{"formula": "Hf-Pd-Al compound HfPd₄Al₃", "sg": "R3̄m, rhombohedral", "case": "(112̄0) surface plane, 11.0 Å film", "xc": "HSE", "remark": "doubtful: it includes the strain energy of another functional's geometry", "surface energy [J m-2]": 1.36}
{"formula": "La2PTe", "sg": "R3m", "case": "(11-20) surface, 12.7 Å film", "xc": "BEEF-vdW", "remark": "doubtful: it includes the strain energy of another functional's geometry", "surface energy [J m-2]": 0.93}
{"formula": "Ru2CoCuAl2", "sg": "P4/mmm", "case": "(110) surface, 8.2 Å film", "xc": "WC", "remark": "doubtful: it includes the strain energy of another functional's geometry", "surface energy [J m-2]": 2.23}
{"formula": "MnSe (manganese selenide)", "sg": "P6₃/mmc, hexagonal", "case": "(112̄0) surface plane, 7.5 Å film", "xc": "PET-OMat-S (machine-learned potential)", "remark": "not the ground state", "surface energy [J m-2]": 0.46}